Calculated properties

formula & space group & system & method & remark & surface energy σ [J m-2] \\
\hline
In2Ga3P5 & Imm2 & (100) surface, 6.0 Å film & WC & doubtful: it includes the strain energy of another functional's geometry & 0.9 \\
TiSi2-type titanium digermanide(100) & - & 7.5 Å film & PBE+rVV10L & doubtful: it includes the strain energy of another functional's geometry & 1.8 \\